Calculated properties

SnGeSc2Te5 (Cm, No. 8) was studied in PBE, where its volume per atom equals 30.9 Å3/atom. InNiLiMg (I-4m2, No. 119) was studied in PBE, where its volume per atom equals 16.0 Å3/atom.